First-principles data

Task: estimate the HSE06 on r2SCAN geometries result for an O atom (bonded to 2 In and 1 Ga at 1.82 to 2.10 Å) in non-crystalline In–Ga–Zn oxide with [In]:[Ga]:[Zn] = 1:2:1 (pristine structure from quench run 2) (remark: such values missed their lab check; a learned potential made the glass).
Answer: ¹⁷O QCC (C_Q) 5.66 MHz

Task: estimate the r2SCAN result for an O atom (bonded to 2 Ga and 1 Zn; 2.84 Å from the defect) at interstitial H (charge +1; as a hydroxyl; nearest metals Zn at 2.4 Å, In at 2.5 Å, Zn at 2.6 Å, In at 2.7 Å and Ga at 3.0 Å) in non-crystalline In–Ga–Zn oxide with [In]:[Ga]:[Zn] = 4:2:3 (remark: such values missed their lab check; a learned potential made the glass).
Answer: ¹⁷O QCC (C_Q) 5.31 MHz and η (EFG) 0.69

Task: estimate the r2SCAN result for an O atom (bonded to 2 Ga and 1 Zn; 2.67 Å from the defect) at an O vacancy holding one H (charge -1; as H on metal; the missing O was bonded to 2 In and 1 Ga; nearest metals In at 1.4 Å, In at 1.8 Å, Ga at 2.3 Å, Zn at 3.4 Å and Zn at 3.4 Å) in non-crystalline In–Ga–Zn oxide with [In]:[Ga]:[Zn] = 1:3:2 (remark: such values missed their lab check; a learned potential made the glass; metals trap two of the electrons, and in HSE06 such forms are almost never as stable as charge +1).
Answer: ¹⁷O QCC (C_Q) 5.27 MHz and η (EFG) 0.38

Task: estimate the r2SCAN result for an O atom (bonded to 2 In and 2 Zn; 2.43 Å from the defect) at an O vacancy holding two H (charge 0; as two H on metals; the missing O was bonded to 2 In and 2 Zn; nearest metals Zn at 2.0 Å, In at 2.1 Å, In at 2.2 Å, Zn at 2.5 Å and Zn at 3.4 Å) in non-crystalline In–Ga–Zn oxide with [In]:[Ga]:[Zn] = 2:1:1 (remark: such values missed their lab check; a learned potential made the glass).
Answer: ¹⁷O QCC (C_Q) -2.39 MHz and η (EFG) 0.83

Q: What does LAK on r2SCAN geometries give for an O atom (of a hydroxyl; neighbours Zn at 1.95 Å (which has 4 O), Zn at 1.95 Å (4 O), Zn at 2.35 Å (4 O); H at 0.970 Å; 0.97 Å from the defect) at interstitial H (charge +1; as a hydroxyl; nearest metals Zn at 2.3 Å, Zn at 2.4 Å, Zn at 2.5 Å, Zn at 2.8 Å and Zn at 3.2 Å) in a-Ga-Zn-O (cation ratio Ga:Zn = 1:1) (remark: such values missed their lab check; a learned potential made the glass)?
A: The ¹⁷O QCC (C_Q) is -6.77 MHz and the η (EFG) is 0.55.

Q: What does r2SCAN give for an O atom (bonded to 1 In and 2 Ga at 1.83 to 2.09 Å) in non-crystalline In–Ga–Zn oxide with [In]:[Ga]:[Zn] = 2:3:1 (pristine structure from quench run 1) (remark: such values missed their lab check; a learned potential made the glass)?
A: The ¹⁷O QCC (C_Q) is 4.51 MHz and the η (EFG) is 0.69.

Task: estimate the LAK on r2SCAN geometries result for an O atom (bonded to 2 In and 2 Ga; 2.51 Å from the defect) at interstitial H (charge +1; as a hydroxyl; nearest metals Ga at 2.3 Å, In at 2.5 Å, In at 2.5 Å, Ga at 2.7 Å and Ga at 2.9 Å) in a-In-Ga-O (cation ratio In:Ga = 1:2) (remark: such values missed their lab check; a learned potential made the glass).
Answer: ¹⁷O QCC (C_Q) -3.23 MHz

Task: estimate the HSE06 on r2SCAN geometries result for an O atom (bonded to 1 In and 3 Zn at 1.96 to 2.23 Å) (the higher in coupling of 2 such) in amorphous In-Zn oxide (In:Zn = 1:5) (defect-free, quenched sample 2) (remark: such values missed their lab check; a learned potential made the glass).
Answer: ¹⁷O QCC (C_Q) -3.08 MHz

Task: estimate the HSE06 on r2SCAN geometries result for an O atom (bonded to 4 In at 2.16 to 2.28 Å) in InGaZnO<sub>4</sub> in a low-density amorphous state at 5.24 g/cm³ (pristine structure from quench run 8) (remark: such values missed their lab check; a learned potential made the glass).
Answer: ¹⁷O QCC (C_Q) 1.73 MHz

Q: What does r2SCAN give for an O atom (neighbours Ga at 1.86 Å (which has 4 O), In at 2.12 Å (5 O), In at 2.28 Å (6 O), In at 2.47 Å (5 O); 2.33 Å from the defect) at interstitial H (charge -1; as H on metal; nearest metals In at 1.9 Å, Zn at 1.9 Å, Zn at 2.4 Å, In at 2.5 Å and Ga at 3.2 Å) in non-crystalline In–Ga–Zn oxide with [In]:[Ga]:[Zn] = 5:1:6 (remark: such values missed their lab check; a learned potential made the glass; usually not the lowest form at this charge)?
A: The ¹⁷O QCC (C_Q) is 4.62 MHz and the η (EFG) is 0.32.

Q: What does r2SCAN give for an O atom (bonded to 3 In and 1 Zn; 3.78 Å from the defect) at interstitial H (charge -1; as a hydroxyl; nearest metals Ga at 2.3 Å, In at 2.4 Å, In at 2.6 Å, Zn at 2.7 Å and In at 2.9 Å) in non-crystalline In–Ga–Zn oxide with [In]:[Ga]:[Zn] = 2:1:2 (remark: such values missed their lab check; a learned potential made the glass; metals trap two of the electrons, and in HSE06 such forms are almost never as stable as charge +1)?
A: The ¹⁷O QCC (C_Q) is 2.59 MHz and the η (EFG) is 0.31.

Q: What does LAK on r2SCAN geometries give for an O atom (bonded to 2 In and 1 Zn; 2.74 Å from the defect) at interstitial H (charge -1; as H on metal; nearest metals Zn at 1.7 Å, In at 1.8 Å, Zn at 2.7 Å, Zn at 2.8 Å and Zn at 2.8 Å) in a-In-Zn-O (cation ratio In:Zn = 1:1) (remark: such values missed their lab check; a learned potential made the glass; usually not the lowest form at this charge)?
A: The ¹⁷O QCC (C_Q) is 3.87 MHz.

Q: What does LAK on r2SCAN geometries give for an O atom (bonded to 1 In and 2 Ga; 2.75 Å from the defect) at an O vacancy (charge +2; the missing O was bonded to 1 In and 2 Ga; nearest metals Ga at 2.3 Å, Ga at 2.4 Å, In at 2.4 Å, Ga at 3.1 Å and Ga at 3.1 Å) in a-In-Ga-O (cation ratio In:Ga = 2:1) (remark: such values missed their lab check; a learned potential made the glass; the structure isn't a minimum in HSE06; includes a lasting rearrangement of the glass)?
A: The ¹⁷O QCC (C_Q) is 5.75 MHz.

Task: estimate the r2SCAN result for an O atom (bonded to 4 In; 3.80 Å from the defect) at interstitial H (charge +1; as a hydroxyl; nearest metals In at 2.6 Å, In at 2.8 Å, In at 2.9 Å, In at 3.2 Å and In at 3.3 Å) in glassy In<sub>2</sub>O<sub>3</sub> (remark: such values missed their lab check; a learned potential made the glass).
Answer: ¹⁷O QCC (C_Q) -3.35 MHz and η (EFG) 0.44

Q: What does r2SCAN give for an O atom (neighbours Zn at 1.99 Å (which has 3 O), In at 2.07 Å (6 O), In at 2.19 Å (6 O), In at 2.47 Å (7 O); 2.87 Å from the defect) at interstitial H (charge -1; as H on metal; nearest metals Zn at 1.6 Å, Zn at 1.7 Å, In at 2.6 Å, In at 2.7 Å and In at 3.5 Å) in amorphous In-Ga-Zn oxide (In:Ga:Zn = 3:1:1) (remark: such values missed their lab check; a learned potential made the glass; usually not the lowest form at this charge; includes a lasting rearrangement of the glass; the sign means little, as η is near 1)?
A: The ¹⁷O QCC (C_Q) is -2.87 MHz and the η (EFG) is 0.91.

Task: estimate the LAK on r2SCAN geometries result for an O atom (bonded to 4 In at 2.10 to 2.20 Å) in amorphous In-Zn oxide (In:Zn = 2:1) (defect-free, quenched sample 1) (remark: such values missed their lab check; a learned potential made the glass).
Answer: ¹⁷O QCC (C_Q) -2.15 MHz